First-principles data

CaGeLu2Rh2Si2 (Cmcm, orthorhombic) / r2SCAN meta-GGA / energy of formation: -1.00 eV per atom
F8PdTi (C2, monoclinic) / r²SCAN+rVV10 / energy of formation: -2.51 eV per atom
LaYI3Br3 (R3) / HSE06 hybrid DFT / energy of formation: -1.92 eV per atom
FLa6N5 (P3112, trigonal) / r2SCAN meta-GGA / energy of formation: -1.84 eV per atom
phenacite-type Li2O4W / PBE0 / energy of formation: -2.30 eV per atom [experimental value: formation enthalpy = -1603 kJ/mol]
Li3O6SbZn2 (C2/m, monoclinic) / r2SCAN meta-GGA / energy of formation: -1.88 eV per atom
BaKMoO6Sc (P4/nmm, tetragonal) / r2SCAN meta-GGA / energy of formation: -2.88 eV per atom
Cs2N2O2Sc3 (P-3m1, trigonal) / r²SCAN+rVV10 / energy of formation: -2.27 eV per atom
Cd3(BO3)2 (P-1) / r2SCAN meta-GGA / energy of formation: -1.92 eV per atom
Al19Ga2LaNa2NiO35 (P-1, triclinic) / r2SCAN meta-GGA / energy of formation: -3.07 eV per atom
NbGaGe (Fdd2) / r2SCAN meta-GGA / energy of formation: -0.34 eV per atom
Al7Cu24Sb (Pm-3m, cubic) / r2SCAN meta-GGA / energy of formation: -0.14 eV per atom
As3C14Cs2 (P-1, triclinic) / r²SCAN+rVV10 / energy of formation: -0.11 eV per atom
In4O12Sn3 (P-1, triclinic) / r2SCAN meta-GGA / energy of formation: -1.82 eV per atom
CaSn2Te3 (Immm, orthorhombic) / r2SCAN meta-GGA / energy of formation: -0.80 eV per atom
MgZn4O5 (Pna21) / HSE06 hybrid DFT / energy of formation: -1.78 eV per atom
CCsN2OSc (P4/nmm, tetragonal) / r²SCAN+rVV10 / energy of formation: -1.50 eV per atom
Ba2HfO4 (I4/mmm, tetragonal) / r²SCAN+rVV10 / energy of formation: -3.51 eV per atom
CaFe4P2 (P42/mnm) / r2SCAN meta-GGA / energy of formation: -0.48 eV per atom
Be27S26 (F-43m) / r2SCAN meta-GGA / energy of formation: -1.14 eV per atom
Ca8H4O20Ti7 (P1, triclinic) / r²SCAN+U / energy of formation: -2.98 eV per atom
As4Ga6Ge3P8Zn3 (C2, monoclinic) / r2SCAN meta-GGA / energy of formation: -0.38 eV per atom
Co3Ga3Ge (R-3m) / r2SCAN meta-GGA / energy of formation: -0.10 eV per atom
La4GeN3 (P21/m) / r2SCAN meta-GGA / energy of formation: -1.35 eV per atom